## 3C-SiC (F-43m), substitutional magnesium impurity at the silicon site (Mg_Si), charge -2, no free-carrier scattering
PBEsol (partly with r²SCAN force constants) + T-matrix and Boltzmann transport results
remark: the same calculation in r2SCAN missed its lab check on dopants that give free carriers; the defect's scattering is probably a little low; may not be converged in the phonon mesh
κ_lat(300 K) at a defect concentration of 1×10¹⁷ cm⁻³: 482 W/(m·K)
lattice thermal conductivity at room temperature for a defect concentration of 1 × 10¹⁸ cm⁻³: 478 W/(m·K)
300 K lattice thermal conductivity at a defect density of 1E19 cm-3: 444 W/(m·K)
κph (T = 300 K, N_def = 1 × 10²⁰ cm⁻³): 318 W/(m·K)
lattice thermal conductivity (LTC) with 1 × 10^21 defects/cm^3 at room temperature: 164 W/(m·K)

## α-Al2O3 (R-3c), substitutional iridium impurity at the aluminum site (Ir_Al), neutral, 1e20 defects/cm³, averaged over directions
PBEsol (partly with r²SCAN force constants) + T-matrix and Boltzmann transport results
remark: the same calculation in r2SCAN missed its lab check
κ_lat at room temperature with the defects modeled as pure mass disorder: 25.8 W/(m·K)
phonon thermal conductivity at room temperature with defect-induced force-constant changes but no mass difference: 33.0 W/(m·K)

## diamond (C), substitutional nickel dopant (Ni_C), charge +1, 1 unpaired electron, no free-carrier scattering, 1e20 defects/cm³
r²SCAN + T-matrix and Boltzmann transport results
remark: this method missed its lab check on dopants that give free carriers; leaves out scattering by the defect's spin or reorientation; rough, as its spin state depends on the k-points; rough, as a distortion around the defect is nearly unstable
κ_lat at room temperature with the defects modeled as pure mass disorder: 659 W/(m·K)
phonon thermal conductivity at room temperature with defect-induced force-constant changes but no mass difference: 366 W/(m·K)

## ZB InP, substitutional sulfur impurity at the phosphorus site (S_P), charge +1, no free-carrier scattering, 1e20 defects/cm³
r²SCAN + T-matrix and Boltzmann transport results
remark: this method missed its lab check on dopants that give free carriers
κ_lat at room temperature with the defects modeled as pure mass disorder: 64.2 W/(m·K)

## beta-Si3N4 (P6_3/m), substitutional lithium impurity at the silicon site (Li_Si), charge -3, no free-carrier scattering, 1e20 defects/cm³
HSE06 (partly with r²SCAN force constants) + T-matrix and Boltzmann transport results
remark: the same calculation in r2SCAN missed its lab check on dopants that give free carriers; the defect's scattering is probably a little low; this method makes the pure crystal's conductivity far too high
phonon thermal conductivity normal to the c-axis at room temperature: 82.5 W/(m·K)
phonon thermal conductivity parallel to the c-axis at room temperature: 150 W/(m·K)

## rutile SnO2 (P42/mnm), Ca on Sn's site, charge -2, no free-carrier scattering, 1e20 defects/cm³, averaged over directions
r²SCAN + T-matrix and Boltzmann transport results
remark: this method missed its lab check on dopants that give free carriers
κ_lat at room temperature with the defects modeled as pure mass disorder: 41.4 W/(m·K)

## β-Ga2O3 (C2/m), Ga vacancy, tetrahedral Ga site, charge -3, no free-carrier scattering, 1e20 defects/cm³, averaged over directions
PBEsol (partly with r²SCAN force constants) + T-matrix and Boltzmann transport results
remark: the same calculation in r2SCAN missed its lab check on dopants that give free carriers; the defect's scattering is probably a little low; the change in the bonds probably reaches beyond the atoms calculated; a lower structure may have been missed; this charge state may not be the stable one
phonon thermal conductivity kph at room temperature for a Casimir length of 20 nm: 4.60 W/(m·K)
phonon thermal conductivity kph at room temperature for a Casimir length of 100 nm: 6.87 W/(m·K)
phonon thermal conductivity kph at room temperature for a Casimir length of 1000 nm: 10.1 W/(m·K)

## diamond cubic Si, substitutional nitrogen dopant (N_Si), neutral, 1 unpaired electron, N relaxed off the site, 1e20 defects/cm³
HSE06 (partly with r²SCAN force constants) + T-matrix and Boltzmann transport results
remark: the same calculation in r2SCAN missed its lab check; leaves out scattering by the defect's spin or reorientation; from a small supercell, whose images affect the defect strongly
phonon thermal conductivity kph at room temperature for a Casimir length of 20 nm: 13.0 W/(m·K)
phonon thermal conductivity kph at room temperature for a Casimir length of 100 nm: 24.9 W/(m·K)
phonon thermal conductivity kph at room temperature for a Casimir length of 1000 nm: 42.9 W/(m·K)

## ZnInGaO4 (R3m), Au on Zn's site, ordered model, charge +1, no free-carrier scattering, 1e20 defects/cm³, averaged over directions
HSE06 (partly with r²SCAN force constants) + T-matrix and Boltzmann transport results
remark: the same calculation in r2SCAN missed its lab check on dopants that give free carriers; the defect's scattering is probably a little low; the real, disordered material conducts heat much less well
phonon thermal conductivity kph at room temperature for a Casimir length of 20 nm: 4.66 W/(m·K)
phonon thermal conductivity kph at room temperature for a Casimir length of 100 nm: 7.24 W/(m·K)
phonon thermal conductivity kph at room temperature for a Casimir length of 1000 nm: 11.4 W/(m·K)

## zinc-blende GeSi (F-43m), Co on Ge's site, ordered model, charge -1, no free-carrier scattering
r²SCAN + T-matrix and Boltzmann transport results
remark: this method missed its lab check on dopants that give free carriers; rough, as its electronic state depends on the k-points; the real, disordered material conducts heat much less well; rough, as its distortion may be an artifact of one k-point
κ_lat(300 K) at a defect concentration of 1×10¹⁷ cm⁻³: 126 W/(m·K)
lattice thermal conductivity at room temperature for a defect concentration of 1 × 10¹⁸ cm⁻³: 115 W/(m·K)
300 K lattice thermal conductivity at a defect density of 1E19 cm-3: 79.6 W/(m·K)
κph (T = 300 K, N_def = 1 × 10²⁰ cm⁻³): 34.1 W/(m·K)
lattice thermal conductivity (LTC) with 1 × 10^21 defects/cm^3 at room temperature: 10.3 W/(m·K)

## wurtzite AlN, substitutional boron impurity at the nitrogen site (B_N), charge -2, no free-carrier scattering, 1e20 defects/cm³, averaged over directions
PBEsol (partly with r²SCAN force constants) + T-matrix and Boltzmann transport results
remark: the same calculation in r2SCAN missed its lab check on dopants that give free carriers; the change in the bonds probably reaches beyond the atoms calculated
κ_lat at room temperature with the defects modeled as pure mass disorder: 310 W/(m·K)

## hexagonal InN, substitutional antimony impurity at the indium site (Sb_In), charge +2, no free-carrier scattering, 1e20 defects/cm³, averaged over directions
r²SCAN + T-matrix and Boltzmann transport results
remark: this method missed its lab check on dopants that give free carriers
κ_lat at room temperature with the defects modeled as pure mass disorder: 117 W/(m·K)

## cubic MgO (Fm-3m), substitutional barium impurity at the magnesium site (Ba_Mg), neutral, 1e20 defects/cm³
HSE06 (partly with r²SCAN force constants) + T-matrix and Boltzmann transport results
remark: the same calculation in r2SCAN missed its lab check
κ_lat at room temperature with the defects modeled as pure mass disorder: 43.7 W/(m·K)
phonon thermal conductivity at room temperature with defect-induced force-constant changes but no mass difference: 36.8 W/(m·K)

## monoclinic ZrO2, O vacancy, fourfold O site, charge +2, no free-carrier scattering, 1e20 defects/cm³, axes a < b < c
HSE06 (partly with r²SCAN force constants) + T-matrix and Boltzmann transport results
remark: the same calculation in r2SCAN missed its lab check on dopants that give free carriers; the defect's scattering is probably a little low; the host's anharmonic force constants fit less well than usual; a lower structure may have been missed; this charge state may not be the stable one
κL along a at room temperature: 9.25 W/(m·K)
κL along b at room temperature: 10.8 W/(m·K)
lattice contribution to the thermal conductivity normal to both the a and b axes at room temperature: 8.13 W/(m·K)

## zinc-blende GaP (F-43m), La on Ga's site, neutral
PBEsol (partly with r²SCAN force constants) + T-matrix and Boltzmann transport results
remark: the same calculation in r2SCAN missed its lab check; from a small supercell, whose images affect the defect strongly; rough, as an atom is too loosely held to be harmonic
κ_lat(300 K) at a defect concentration of 1×10¹⁷ cm⁻³: 96.2 W/(m·K)
lattice thermal conductivity at room temperature for a defect concentration of 1 × 10¹⁸ cm⁻³: 90.9 W/(m·K)
300 K lattice thermal conductivity at a defect density of 1E19 cm-3: 63.8 W/(m·K)
κph (T = 300 K, N_def = 1 × 10²⁰ cm⁻³): 25.5 W/(m·K)
lattice thermal conductivity (LTC) with 1 × 10^21 defects/cm^3 at room temperature: 7.50 W/(m·K)

## cubic BN (F-43m), substitutional carbon impurity at the nitrogen site (C_N), charge -1, no free-carrier scattering, 1e20 defects/cm³
HSE06 (partly with r²SCAN force constants) + T-matrix and Boltzmann transport results
remark: the same calculation in r2SCAN missed its lab check on dopants that give free carriers
κ_lat at room temperature with the defects modeled as pure mass disorder: 898 W/(m·K)